Calculated properties

a switching path (energies and Berry phases in r²SCAN) predicts that Li$_6$O$_{30}$Sb$_5$Ta$_5$Zn$_2$ (P1) has an ideal switching field of 6.1 MV/cm. a switching path (energies and Berry phases in r²SCAN+U) gives tetragonal perovskite O$_3$SnTi an ideal switching field of 15.2 MV/cm. a switching path (energies and Berry phases in r²SCAN+rVV10) predicts that Cu$_3$In$_6$Li$_3$S$_{14}$Sn$_2$ (P1) has an ideal switching field of 62.6 MV/cm. a switching path (energies and Berry phases in r²SCAN) predicts that Bi$_2$O$_{12}$Sr$_2$Ti$_3$Zn (R3) has an ideal switching field of 11.1 MV/cm. a switching path (energies and Berry phases in r²SCAN+D4) predicts that Bi$_2$Ge$_3$Se$_6$ (Cm) has an ideal switching field of 3.4 MV/cm. a switching path (energies and Berry phases in r²SCAN+U) predicts that F$_3$LiMn (Pc) has an ideal switching field of 83.8 MV/cm. a symmetry test for polarity (on r²SCAN+rVV10's structure) predicts that BrI$_2$Li$_2$Rb (P-4m2) has an ideal switching field of 0 MV/cm. a switching path (energies and Berry phases in r²SCAN) predicts that KBiTi2O6 (P4mm) has an ideal switching field of 11.5 MV/cm. a switching path (energies and Berry phases in r²SCAN) predicts that BaFeNbO$_6$Pb (Pmn2$_1$) has an ideal switching field of 2.0 MV/cm. a switching path (energies and Berry phases in r²SCAN) gives Li5Al10Nb3V2N20 (P21) an ideal switching field of 22.2 MV/cm. a switching path (energies and Berry phases in r²SCAN) gives GeIn$_4$Se$_8$Tl$_2$ (P2$_1$) an ideal switching field of 13.8 MV/cm. a switching path (energies and Berry phases in r²SCAN) predicts that MnO$_2$Zn (Pmn2$_1$) has an ideal switching field of 16.2 MV/cm. a switching path (energies and Berry phases in r²SCAN+U) predicts that Cd$_2$FeNbO$_6$ (R3) has an ideal switching field of 1.9 MV/cm. a switching path (energies and Berry phases in r²SCAN) gives CuIn$_5$K$_4$Se$_{10}$ (Cc) an ideal switching field of 25.6 MV/cm. a switching path (energies and Berry phases in r²SCAN) gives BaO$_{48}$Pb$_{14}$SnTi$_{16}$ (P4mm) an ideal switching field of 5.0 MV/cm. a switching path (energies and Berry phases in r²SCAN) predicts that GaLiO$_6$Ti$_2$ (R3) has an ideal switching field of 16.7 MV/cm.